Computed values

At the HSE06 level, Cd2HgS2Te [P3m1, #156] (keeping the HgZn2S2Te lattice) shows a calculated band gap of 0.16 eV.

At the PBEsol level, Ru3Si2Y [P6/mmm, #191] (-1% (10-10) biaxial strain) shows a calculated band gap of 0.00 eV.

According to HSE06+D3, C6F4I2 [P21/c, #14] ((001)-plane biaxial strain: +2%, cell clamped out of plane) has a calculated band gap of 4.01 eV.

At the BEEF-vdW level, C4V2WZr [C2/m, #12] shows a calculated band gap of 0.00 eV.

According to GAM, In4PAsSb2 [Aem2] (at 1 GPa) has a calculated band gap of 0.00 eV.

According to HSE06, AlGaN2 [P-3m1, #164] has a calculated band gap of 3.09 eV.

According to PBEsol+DMFT, YVSe4 [I41/a] has a calculated band gap of 0.20 eV.

According to LDA, Cl2Ti [Fmm2, #42] (+1% (010) biaxial strain) has a calculated band gap of 0.75 eV.

When unstrained AgInSe2 (I-42d) is measured, the band gap is 1.2 eV. At the LAK level, AgInSe2 [P42/m, #84] (uniaxial [100] strain of +0.5%) shows a calculated band gap of 2.63 eV.

According to vdW-DF2, OScSi [R-3m, #166] (keeping the YSiO lattice) has a calculated band gap of 0.00 eV.

According to SCAN, Ba3InO [Pm-3m, #221] has a calculated band gap of 0.00 eV.

According to HSE06, AlGePd2 [P21/c, #14] has a calculated band gap of 0.00 eV.